Simulation summary

According to DFT-HSE06, tin monocarbide (No. 136) (remark: without LO-TO splitting) has a top zone-centre optical mode of 716 cm-1.